Calculated properties

compound, system, functional, remark, electric quadrupole coupling constant C_Q of the O-17 nucleus [MHz], quadrupole asymmetry parameter η
amorphous form of InGaZnO4, "O atom (bonded to 1 Ga and 2 Zn at 1.84 to 1.97 Å), defect-free, quenched sample 3", r2SCAN, such values missed their lab check; a learned potential made the glass, 5.16, 0.26